Relaxed structures from a DFT study of interstitial Si near the interface of SiO2 on Si3N4

They can include metastable forms and reference structures, such as a clean host or a free molecule. Learned potentials proposed many of the starting structures, and made any amorphous part.

A periodic cell (H11N81O75Si98), relaxed in r2SCAN:
265
Lattice="11.3 0 0 0 11.3 0 0.0291 0.0511 25.4063" pbc="T T T"
O 6.311 10.1 0.131
Si 6.888 8.584 0.241
N 1.797 6.393 0.322
Si 3.229 9.673 0.297
O 10.524 10.541 0.306
O 9.009 5.848 0.429
N 10.725 7.819 0.432
Si 9.654 2.209 0.682
O 5 5.88 0.802
N 4.198 8.311 0.809
O 11.117 2.892 0.918
N 1.689 9.211 0.864
Si 1.181 1.959 1.083
Si 6.137 4.766 1.097
N 3.787 11.097 1.075
N 8.329 3.059 1.289
Si 3.501 3.776 1.348
Si 5.522 10.875 1.273
Si 10.029 6.586 1.435
N 6.283 1 1.614
O 2.575 2.493 1.716
N 5.111 3.473 1.744
N 9.278 0.821 1.816
N 6.649 7.929 1.827
Si 10.633 11.079 1.874
N 11.225 5.472 2.011
Si 1.548 6.085 1.957
Si 7.795 1.555 2.068
N 0.686 0.834 2.234
N 2.738 4.924 2.339
N 7.122 5.249 2.445
Si 5.047 8.375 2.366
Si 1.32 9.152 2.564
Si 5.543 2.113 2.733
Si 8.056 3.858 2.795
N 10.994 9.723 2.845
N 5.219 10.016 2.791
N 9.169 7.09 2.912
H 10.284 9.003 2.928
Si 3.771 10.979 2.879
Si 7.413 6.895 2.959
N 1.499 7.505 3.059
N 7.103 2.504 3.409
Si 10.995 4.595 3.466
H 3.646 6.842 3.466
N 2.395 10.146 3.505
N 4.327 1.224 3.637
N 9.503 3.83 3.736
N 4.418 7.452 3.683
Si 0.714 1.668 3.834
N 0.888 3.4 3.751
Si 2.395 4.213 3.855
H 9.732 1.868 4.081
N 10.461 1.267 4.432
Si 9.676 6.708 4.548
N 11.179 5.983 4.648
N 6.839 7.365 4.582
N 2.43 5.644 4.728
Si 1.364 6.9 4.716
N 1.972 1.118 4.898
N 3.452 3.501 4.995
Si 3.538 1.837 5.102
N 8.455 5.543 5.12
Si 1.902 10.692 5.087
H 7.425 2.438 5.188
Si 5.256 7.192 5.156
Si 9.036 4.003 5.448
N 0.33 10.399 5.653
Si 10.277 0.298 5.762
N 8.068 2.694 5.948
Si 7.8 6.833 5.926
N 9.279 7.77 5.854
Si 3.325 4.972 5.958
N 4.882 5.653 6.022
N 1.874 7.694 6.197
N 3.087 10.133 6.232
H 10.886 4.962 6.331
N 8.915 10.677 6.261
H 5.568 10.66 6.417
N 5.081 8.264 6.549
N 10.202 4.273 6.623
N 4.191 1.522 6.681
Si 3.372 8.515 6.79
Si 9.3 9.084 6.888
Si 4.297 11.12 6.966
N 10.74 0.859 7.285
N 2.292 5.175 7.364
Si 5.804 5.267 7.439
N 7.019 6.546 7.403
Si 0.367 10.648 7.357
Si 7.473 2.486 7.537
N 6.072 3.541 7.643
Si 1.84 6.798 7.732
N 7.709 9.159 7.749
Si 7.988 10.898 7.745
Si 6.346 8.13 7.849
N 6.803 0.871 7.912
N 10.764 9.3 7.933
N 1.643 0.226 8.116
Si 4.685 2.548 8.077
Si 10.264 3.799 8.221
N 0.601 3.168 8.253
N 3.18 7.689 8.324
Si 0.536 1.506 8.378
N 8.932 2.729 8.482
Si 1.968 4.071 8.619
N 4.226 10.845 8.696
N 3.282 3.104 8.866
N 4.915 5.544 8.857
N 0.586 6.968 8.923
Si 5.672 0.376 9.236
N 8.893 11.185 9.178
Si 0.241 8.624 9.281
Si 4.313 7.021 9.447
Si 2.597 10.99 9.414
N 5.641 8.144 9.46
Si 9.406 1.49 9.569
N 10.223 4.866 9.56
H 5.283 4.981 9.617
N 5.106 1.867 9.707
N 1.69 9.572 9.84
N 11.085 1.299 9.939
N 1.707 4.847 10.147
H 9.361 4.863 10.084
Si 0.241 5.755 10.176
N 6.492 10.658 10.289
Si 3.576 2.317 10.404
N 2.408 1.031 10.636
Si 8.075 11.211 10.67
Si 5.918 9.136 10.831
N 10.886 8.725 10.867
N 8.436 1.621 10.96
N 3.879 6.506 11.046
H 8.785 7.07 10.977
Si 0.648 0.926 11.341
Si 2.918 5.047 11.338
Si 1.153 9.264 11.436
N 3.664 3.502 11.7
Si 9.947 7.568 11.724
N 11.145 6.284 11.799
O 7.119 8.788 11.906
N 4.543 9.152 11.917
N 0.947 10.742 12.23
N 8.763 10.819 12.226
Si 3.756 7.664 12.32
N 2.031 8.052 12.327
Si 9.091 1.246 12.478
N 10.795 1.684 12.57
O 2.194 5.455 12.751
Si 1.133 6.673 12.874
O 5.569 4.794 12.982
Si 7.499 9.996 12.981
N 6.15 11.116 13.009
Si 4.489 3.583 13.256
N 9.57 8.159 13.288
Si 4.701 10.259 13.277
O 3.413 11.214 13.32
H 10.165 8.949 13.52
O 8.034 1.735 13.645
Si 1.859 10.915 13.65
O 5.367 2.296 13.653
N 4.544 7.086 13.834
Si 6.511 1.208 13.949
O 7.365 6.793 13.929
Si 5.921 6.005 13.995
Si 0.156 1.99 14.097
O 0.887 3.418 14.317
O 1.343 0.935 14.358
O 0.818 7.023 14.439
O 3.48 3.886 14.531
Si 8.369 7.971 14.493
O 1.693 9.59 14.518
N 7.584 9.494 14.617
N 4.864 9.604 14.9
O 10.334 1.73 15.219
Si 4.44 8.001 15.307
Si 1.451 8.228 15.337
Si 2.108 3.642 15.386
O 6.111 5.212 15.414
O 6.42 0.578 15.46
Si 6.329 10.236 15.613
O 2.929 7.82 15.93
O 9.063 7.837 15.931
O 2.321 2.321 16.306
O 1.513 4.759 16.441
O 5.525 7.432 16.401
O 0.506 8.666 16.554
Si 10.164 2.235 16.737
O 10.276 3.834 16.797
Si 6.296 6.035 16.797
O 1.47 11.139 16.919
O 10.65 6.221 17.066
O 8.773 1.635 17.224
O 6.305 9.959 17.219
Si 0.127 4.854 17.329
O 7.821 6.2 17.344
Si 9.257 6.988 17.278
Si 1.582 1.373 17.39
O 0.063 1.784 17.709
Si 1.022 9.763 17.683
O 5.532 5.198 17.921
O 4.758 2.789 18.402
Si 3.05 8.793 18.437
Si 7.992 1.786 18.617
O 7.343 3.268 18.615
O 10.979 9.981 18.606
Si 5.894 10.718 18.599
O 4.428 0.115 18.652
O 6.847 0.697 18.732
O 9.507 7.764 18.673
O 2.378 1.565 18.765
Si 5.869 3.899 18.811
O 0.435 4.702 18.913
Si 3.941 1.591 19.12
O 2.148 7.679 19.284
Si 9.989 9.061 19.505
O 9.007 1.485 19.827
O 6.058 9.823 19.949
O 8.596 9.774 19.884
O 5.837 4.414 20.33
Si 0.712 4.649 20.511
O 3.868 6.192 20.513
O 4.044 1.926 20.698
O 1.932 3.599 20.723
Si 2.508 7.031 20.712
O 10.72 8.836 20.947
Si 7.355 9.832 20.927
O 1.255 6.076 21.092
Si 8.913 0.933 21.348
O 10.636 4.253 21.306
Si 4.945 5.31 21.321
Si 3.191 2.999 21.557
O 10.236 0.063 21.689
O 7.608 11.284 21.651
O 2.821 8.236 21.766
O 7.252 8.604 21.988
O 5.901 6.292 22.14
Si 10.888 9.956 22.133
O 8.876 2.31 22.198
O 4.107 4.202 22.165
O 1.177 10.222 22.374
Si 10.02 3.4 22.562
O 2.6 2.19 22.794
Si 6.869 7.314 22.921
Si 2.189 9.106 22.968
O 11.254 2.525 23.112
O 8.193 6.477 23.351
O 10.168 9.388 23.467
Si 1.417 2.773 23.701
O 1.502 4.458 23.738
O 9.371 4.271 23.766
O 1.244 8.082 23.794
O 3.687 6.454 23.998
O 3.246 9.722 24.047
N 6.126 7.731 24.404
Si 8.368 5.317 24.486
Si 2.552 5.398 24.574
H 9.533 1.756 24.731
O 1.563 1.755 24.953
O 6.934 4.736 25.032
Si 4.709 7.108 25.128
Si 9.981 9.219 25.064
O 3.388 4.158 25.202
O 8.455 8.853 25.323
Si 1.08 7.924 25.384

A periodic cell (H11N81O75Si98, charge -2), relaxed in r2SCAN:
265
Lattice="11.3 0 0 0 11.3 0 0.0291 0.0511 25.4063" pbc="T T T"
O 6.337 10.117 0.126
Si 6.92 8.603 0.24
N 1.831 6.415 0.318
Si 3.252 9.709 0.309
O 10.548 10.553 0.281
N 10.753 7.83 0.406
O 9.069 5.835 0.453
Si 9.681 2.233 0.679
O 5.029 5.899 0.806
N 4.226 8.337 0.802
O 11.142 2.923 0.905
N 1.715 9.231 0.868
Si 1.203 1.984 1.083
Si 6.173 4.79 1.1
N 3.819 11.127 1.078
N 8.358 3.084 1.285
Si 3.534 3.793 1.343
Si 5.551 10.895 1.274
Si 10.073 6.609 1.449
N 6.318 1.02 1.6
O 2.607 2.508 1.697
N 5.147 3.491 1.729
N 9.305 0.838 1.796
N 6.685 7.948 1.824
Si 10.661 11.094 1.857
N 11.267 5.494 2.013
Si 1.587 6.109 1.96
Si 7.826 1.578 2.063
N 0.703 0.856 2.222
N 2.77 4.939 2.327
N 7.154 5.27 2.445
Si 5.079 8.394 2.369
Si 1.35 9.174 2.57
Si 5.574 2.131 2.725
Si 8.09 3.88 2.801
N 11.019 9.741 2.827
N 5.252 10.036 2.785
N 9.204 7.109 2.917
Si 3.801 11.004 2.882
Si 7.447 6.917 2.972
H 10.307 9.03 2.952
N 1.53 7.526 3.057
N 7.133 2.524 3.397
Si 11.029 4.615 3.473
H 3.678 6.868 3.48
N 2.421 10.176 3.49
N 4.358 1.248 3.616
N 0.919 3.414 3.733
N 9.536 3.853 3.732
N 4.457 7.474 3.682
Si 0.736 1.682 3.844
Si 2.426 4.229 3.848
H 9.757 1.875 4.143
N 10.497 1.269 4.459
N 11.211 5.996 4.644
Si 9.707 6.717 4.566
N 6.874 7.386 4.583
N 2.464 5.663 4.711
Si 1.396 6.917 4.724
N 2.012 1.138 4.873
N 3.491 3.523 4.97
Si 3.573 1.86 5.094
N 8.48 5.556 5.125
Si 1.937 10.712 5.094
H 7.472 2.432 5.2
Si 5.288 7.22 5.172
Si 9.072 4.015 5.461
N 0.38 10.42 5.67
Si 10.334 0.313 5.818
N 8.131 2.685 5.94
Si 7.831 6.854 5.94
N 9.316 7.777 5.86
Si 3.352 4.989 5.956
N 4.905 5.681 6.014
H 5.624 10.723 6.124
N 1.901 7.702 6.192
N 3.131 10.139 6.192
N 8.976 10.668 6.277
H 10.923 4.962 6.377
N 4.252 1.531 6.631
N 10.235 4.265 6.633
N 5.114 8.296 6.55
Si 3.399 8.535 6.801
Si 4.413 11.113 6.847
Si 9.36 9.084 6.916
N 10.791 0.844 7.344
N 2.31 5.158 7.345
Si 5.838 5.272 7.43
N 7.037 6.566 7.403
Si 0.43 10.654 7.394
Si 7.519 2.469 7.534
N 6.122 3.556 7.565
Si 1.859 6.783 7.728
N 6.857 0.839 7.836
N 7.75 9.155 7.756
Si 8.054 10.895 7.766
Si 6.368 8.153 7.877
N 10.824 9.287 7.929
Si 4.732 2.566 8.037
N 1.685 0.211 8.181
N 0.642 3.127 8.234
Si 10.305 3.744 8.229
N 3.207 7.67 8.303
Si 0.553 1.469 8.521
N 8.957 2.696 8.496
N 4.355 10.761 8.53
Si 2 4.033 8.611
N 4.948 5.539 8.847
N 3.335 3.092 8.853
N 0.598 6.958 8.896
Si 5.703 0.366 9.159
N 8.902 11.169 9.23
Si 0.306 8.622 9.294
Si 4.322 7.004 9.448
Si 2.739 10.933 9.41
N 10.23 4.859 9.526
N 5.631 8.142 9.475
N 5.254 1.908 9.592
H 5.265 4.938 9.6
Si 9.411 1.488 9.664
N 1.749 9.53 9.857
N 11.072 1.37 10.051
H 9.41 4.769 10.108
N 1.716 4.853 10.106
Si 0.244 5.747 10.146
N 6.438 10.653 10.284
Si 3.71 2.227 10.375
N 2.905 0.794 10.592
Si 8.008 11.2 10.685
N 10.88 8.747 10.838
Si 5.803 9.169 10.848
H 8.762 7.119 10.914
N 8.295 1.609 10.955
N 3.85 6.509 11.03
Si 2.907 5.017 11.309
Si 1.111 9.38 11.456
Si 0.609 1.356 11.648
N 3.709 3.504 11.647
Si 9.929 7.599 11.672
N 11.107 6.289 11.754
N 4.395 9.192 11.916
O 6.949 8.77 11.96
N 0.806 10.827 12.243
Si 3.673 7.666 12.302
N 8.548 10.834 12.288
N 1.967 8.074 12.364
Si 8.809 1.274 12.546
N 10.391 1.76 12.704
O 2.162 5.46 12.703
Si 1.084 6.667 12.846
O 5.573 4.735 13.006
Si 7.285 10.003 13.009
N 5.923 11.103 13.063
Si 4.407 3.591 13.249
N 9.513 8.193 13.234
Si 4.452 10.278 13.32
H 10.042 9.047 13.408
O 3.159 11.205 13.573
O 7.736 1.755 13.694
Si 1.55 10.953 13.735
O 5.122 2.251 13.76
N 4.523 7.057 13.797
O 7.348 6.757 13.93
Si 6.267 1.174 14.023
Si 5.892 5.982 13.978
Si 11.252 2.085 14.081
O 0.928 3.375 14.265
O 0.706 6.944 14.42
Si 8.325 7.978 14.446
O 3.434 3.986 14.544
O 0.788 0.769 14.631
N 7.454 9.457 14.635
O 1.375 9.564 14.551
N 4.721 9.555 14.924
O 10.111 2.362 15.223
Si 4.334 7.942 15.273
Si 1.329 8.165 15.305
Si 2.095 3.538 15.357
O 6.062 5.208 15.421
O 6.234 0.517 15.53
Si 6.182 10.169 15.632
O 2.816 7.735 15.825
O 9.064 7.816 15.874
O 2.422 2.128 16.128
O 5.394 7.399 16.42
O 1.427 4.501 16.545
O 0.474 8.504 16.64
Si 10.116 2.204 16.794
Si 6.224 6.038 16.792
O 10.515 5.996 16.933
O 1.718 10.86 17.045
Si 1.644 1.178 17.19
O 8.75 1.471 17.202
Si 9.23 6.926 17.195
O 0.069 1.375 17.337
O 7.751 6.238 17.323
O 6.207 9.897 17.254
Si 0.108 4.776 17.483
O 10.289 3.612 17.558
Si 0.799 9.693 17.693
O 5.518 5.193 17.96
O 4.72 2.789 18.39
O 10.694 10.061 18.432
O 7.32 3.201 18.504
O 4.339 0.111 18.612
O 2.299 1.623 18.612
Si 7.949 1.709 18.561
O 9.566 7.688 18.597
Si 5.796 10.701 18.6
O 6.777 0.66 18.754
Si 5.872 3.857 18.784
Si 3.235 8.45 18.833
O 1.698 9.045 18.867
Si 3.844 1.595 19.043
O 0.587 5.053 19.007
Si 9.875 9.048 19.41
O 8.973 1.441 19.779
O 8.444 9.657 19.809
O 5.937 9.866 20.009
O 5.936 4.302 20.333
O 3.937 1.88 20.633
Si 0.837 4.857 20.588
O 4.038 6.108 20.677
Si 2.785 7.136 20.715
O 2.011 3.743 20.764
O 10.655 8.889 20.841
Si 7.284 9.827 20.92
O 1.435 6.275 21.138
Si 8.933 0.945 21.312
O 10.749 4.405 21.359
Si 5.103 5.17 21.401
Si 3.215 2.989 21.552
O 7.645 11.266 21.637
O 10.257 0.081 21.661
O 3.05 8.305 21.865
O 7.199 8.587 21.977
O 8.942 2.366 22.103
Si 10.898 9.95 22.064
O 4.259 4.049 22.22
O 6.09 6.12 22.229
O 1.195 10.179 22.285
Si 10.067 3.465 22.524
O 2.577 2.177 22.765
Si 6.923 7.299 22.949
Si 2.248 9.151 22.969
O 11.267 2.564 23.1
O 8.298 6.57 23.418
O 10.206 9.389 23.425
Si 1.432 2.794 23.693
O 9.373 4.295 23.733
O 1.542 4.478 23.724
O 1.305 8.12 23.794
O 3.731 6.458 23.996
O 3.245 9.828 24.067
N 6.153 7.741 24.407
Si 8.42 5.352 24.501
Si 2.586 5.418 24.574
H 9.56 1.793 24.722
O 1.576 1.781 24.946
O 6.975 4.782 25.031
Si 10.014 9.23 25.031
Si 4.737 7.126 25.134
O 3.417 4.173 25.195
O 8.482 8.882 25.295
Si 1.116 7.948 25.38

A periodic cell (H11N81O75Si98, charge -2), relaxed in r2SCAN:
265
Lattice="11.3 0 0 0 11.3 0 0.0291 0.0511 25.4063" pbc="T T T"
O 6.306 10.031 0.097
Si 6.892 8.521 0.227
N 1.772 6.345 0.304
Si 3.235 9.596 0.293
O 10.538 10.491 0.293
O 8.997 5.838 0.424
N 10.716 7.776 0.425
Si 9.664 2.157 0.679
O 5.017 5.811 0.766
N 4.203 8.231 0.781
O 11.129 2.845 0.876
N 1.698 9.143 0.877
Si 1.193 1.912 1.065
Si 6.156 4.704 1.092
N 3.796 11.016 1.051
N 8.348 3.014 1.292
Si 5.534 10.81 1.253
Si 3.505 3.75 1.353
Si 10.024 6.551 1.453
N 6.305 0.939 1.565
O 2.58 2.458 1.685
N 5.123 3.411 1.696
N 9.288 0.763 1.792
N 6.663 7.848 1.794
Si 10.652 11.027 1.869
N 11.212 5.431 2.01
Si 1.537 6.044 1.954
Si 7.804 1.499 2.057
N 0.693 0.787 2.204
N 2.738 4.915 2.319
Si 5.058 8.284 2.34
N 7.13 5.195 2.446
Si 1.34 9.07 2.596
Si 5.541 2.045 2.693
N 5.239 9.921 2.75
Si 8.057 3.8 2.809
N 11.012 9.665 2.834
N 9.177 7.059 2.922
Si 3.784 10.87 2.856
Si 7.426 6.849 2.972
H 10.289 8.966 2.966
N 1.536 7.422 3.082
N 7.099 2.436 3.387
H 3.709 6.7 3.433
N 4.357 1.083 3.536
Si 10.997 4.572 3.491
N 2.41 10.073 3.521
N 4.428 7.375 3.65
N 0.894 3.374 3.72
Si 0.707 1.646 3.807
N 9.489 3.818 3.759
Si 2.435 4.181 3.838
H 9.748 1.913 4.104
N 10.448 1.246 4.395
N 11.199 5.96 4.649
Si 9.707 6.714 4.583
N 6.846 7.361 4.562
N 3.65 3.41 4.653
N 1.976 1.087 4.817
Si 1.444 6.788 4.768
Si 3.556 1.78 4.921
N 2.457 5.489 4.862
Si 5.254 7.152 5.148
Si 1.907 10.677 5.103
H 7.391 2.451 5.245
N 8.489 5.563 5.164
Si 9.031 4.002 5.481
N 0.32 10.427 5.657
Si 10.256 0.335 5.772
N 9.282 7.821 5.846
Si 7.805 6.867 5.927
N 8.05 2.707 5.985
N 4.936 5.645 5.969
Si 3.467 4.697 6.085
N 1.893 7.69 6.189
H 10.98 4.854 6.308
N 3.097 10.167 6.268
N 8.881 10.736 6.282
N 4.178 1.537 6.505
N 5.075 8.263 6.521
H 5.556 10.656 6.546
N 10.256 4.21 6.606
Si 3.375 8.529 6.787
Si 9.274 9.141 6.897
Si 4.292 11.208 7.024
N 10.743 0.909 7.274
N 2.258 5.196 7.447
Si 5.816 5.302 7.42
N 7.032 6.596 7.407
Si 0.358 10.688 7.359
Si 4.36 3.019 7.466
Si 7.422 2.528 7.594
N 6.068 3.586 7.659
Si 1.849 6.799 7.749
N 7.687 9.203 7.746
Si 6.33 8.165 7.835
Si 7.919 10.955 7.783
N 10.755 9.342 7.941
N 6.757 0.951 8.007
N 1.624 0.257 8.128
Si 10.296 3.807 8.23
N 0.632 3.182 8.309
N 3.174 7.737 8.334
Si 0.525 1.53 8.403
N 8.929 2.777 8.5
Si 2.035 4.054 8.688
N 4.926 5.59 8.845
N 4.191 11.07 8.759
N 3.374 3.031 8.918
N 0.605 7.031 8.96
N 8.897 11.216 9.172
Si 0.249 8.678 9.288
Si 5.62 0.576 9.423
Si 4.301 7.043 9.445
N 5.619 8.177 9.448
N 10.241 4.909 9.54
Si 2.574 11.094 9.457
Si 9.384 1.525 9.57
H 5.194 4.927 9.562
N 11.05 1.316 9.95
N 1.686 9.64 9.864
H 9.341 4.994 9.989
N 1.699 4.851 10.203
Si 0.258 5.791 10.169
N 6.521 10.646 10.242
N 5.22 1.757 10.464
Si 3.681 2.312 10.5
N 2.339 1.106 10.677
Si 8.067 11.227 10.657
Si 5.914 9.176 10.805
N 10.874 8.78 10.873
N 8.424 1.636 10.964
H 8.782 7.113 10.957
N 3.853 6.538 11.055
Si 0.643 0.981 11.336
Si 2.888 5.077 11.393
Si 1.135 9.325 11.446
Si 9.946 7.609 11.705
N 3.591 3.555 11.784
N 11.138 6.329 11.798
O 7.086 8.801 11.924
N 4.532 9.189 11.91
N 8.753 10.84 12.231
Si 3.738 7.707 12.309
N 0.902 10.787 12.259
N 2.017 8.117 12.357
Si 9.074 1.269 12.471
N 10.773 1.729 12.581
O 2.18 5.534 12.806
Si 1.11 6.737 12.881
O 5.577 4.815 12.999
Si 7.476 10.026 12.967
N 6.137 11.143 13.028
Si 4.476 3.613 13.269
N 9.568 8.189 13.277
Si 4.684 10.296 13.258
O 3.392 11.24 13.34
H 10.114 9.027 13.465
O 8.022 1.762 13.651
O 5.346 2.343 13.748
Si 1.835 10.959 13.652
N 4.54 7.12 13.838
Si 6.494 1.245 13.944
O 7.366 6.814 13.937
Si 5.914 6.037 13.989
Si 0.142 2.026 14.094
O 0.867 3.455 14.346
O 1.335 0.982 14.378
O 0.783 7.077 14.454
Si 8.366 8.002 14.474
O 3.479 3.945 14.573
N 7.58 9.518 14.612
O 1.659 9.653 14.559
N 4.852 9.637 14.9
O 10.329 1.751 15.232
Si 4.428 8.036 15.3
Si 1.43 8.274 15.339
Si 2.103 3.68 15.391
O 6.105 5.253 15.421
O 6.428 0.604 15.468
Si 6.325 10.265 15.59
O 2.914 7.868 15.939
O 9.059 7.853 15.919
O 2.317 2.359 16.325
O 5.489 7.462 16.426
O 1.494 4.783 16.464
O 0.495 8.684 16.581
Si 10.16 2.245 16.744
O 10.248 3.845 16.821
Si 6.276 6.072 16.798
O 1.471 11.16 16.937
O 10.626 6.232 17.084
O 8.781 1.623 17.244
O 6.314 9.976 17.207
Si 0.106 4.866 17.335
Si 9.239 7.015 17.267
Si 1.58 1.399 17.39
O 7.798 6.243 17.361
O 0.062 1.806 17.722
Si 1.022 9.784 17.694
O 5.531 5.209 17.922
O 4.763 2.785 18.377
Si 3.042 8.782 18.43
O 4.429 0.112 18.642
Si 7.991 1.784 18.626
O 7.346 3.27 18.61
O 10.984 10.011 18.627
Si 5.898 10.717 18.587
O 9.497 7.795 18.662
O 6.84 0.704 18.753
O 2.382 1.572 18.768
Si 5.868 3.899 18.79
O 0.413 4.703 18.922
Si 3.948 1.591 19.102
O 2.136 7.653 19.261
Si 9.988 9.078 19.502
O 8.997 1.484 19.846
O 6.06 9.818 19.939
O 8.597 9.792 19.889
O 5.824 4.392 20.317
Si 0.703 4.634 20.513
O 3.851 6.17 20.5
O 4.058 1.927 20.68
O 1.932 3.592 20.712
Si 2.493 7.015 20.695
O 10.715 8.826 20.941
Si 7.35 9.822 20.926
O 1.242 6.064 21.09
O 10.633 4.228 21.31
Si 4.936 5.293 21.306
Si 8.905 0.918 21.362
Si 3.19 2.985 21.544
O 10.227 0.044 21.696
O 2.802 8.218 21.748
O 7.596 11.27 21.663
O 7.26 8.578 21.97
O 5.904 6.28 22.099
Si 10.882 9.935 22.139
O 8.871 2.293 22.214
O 4.106 4.186 22.156
O 1.171 10.199 22.375
Si 10.03 3.372 22.573
O 2.603 2.157 22.768
Si 6.879 7.28 22.903
Si 2.176 9.072 22.968
O 11.264 2.481 23.089
O 8.197 6.426 23.322
O 10.16 9.354 23.458
Si 1.425 2.731 23.693
O 1.502 4.414 23.712
O 9.404 4.254 23.774
O 1.226 8.052 23.788
O 3.678 6.401 23.978
O 3.242 9.669 24.037
N 6.13 7.673 24.378
Si 8.379 5.288 24.487
Si 2.539 5.355 24.573
H 9.525 1.722 24.721
O 1.575 1.702 24.928
O 6.955 4.683 25.017
Si 4.716 7.041 25.105
Si 9.981 9.175 25.062
O 3.369 4.117 25.197
O 8.451 8.81 25.283
Si 1.07 7.88 25.385
